Computed values

When Bi substituting for Mo (site 2 of 5) in Ta2WMo5N8 (P3m1, #156) (5% Bi) is calculated with HSE, the near-Fermi-level density of states (DOS, window half-width ≈ 0.4 eV) is 0.299 states/eV per atom.

When the (100) surface of PtSiS (Pca21) (5.8 Å film) is calculated with r²SCAN, the ionization energy is 6.0 eV.

We ran r²SCAN on Ga6Al2N7P (P3m1) and found that its near-Fermi-level density of states (DOS, window half-width ≈ 0.4 eV) is 0.047 states/eV per atom.

We ran vdW-DF-cx on Y2PdAs2 (P63mc, #186) and found that its near-Fermi-level density of states (DOS, window half-width ≈ 0.2 eV) is 0.221 states/eV per atom.

We ran HSE on the (100) surface of HfNb2Ga2 (P4/mbm) (14.0 Å film) and found that its calculated E_gap is 0.0 eV.

We ran HSE on NaVF4 (P21/c, #14) and found that its largest local spin magnetic moment μ_spin is 1.622 μB.

We ran r²SCAN+SOC on a (110) slab of Ta3Pt4 (I4/mmm, #139) (7.1 Å film) and found that its near-Fermi-level density of states (DOS, window half-width ≈ 0.2 eV) is 0.591 states/eV per atom.

We ran HSE06+D3 on a sheet of YHBrI (P-3m1) (3 layers) and found that its calculated minimum direct energy gap is 4.334 eV and its harmonic average of the effective mass of holes over crystal directions is 0.889 m0.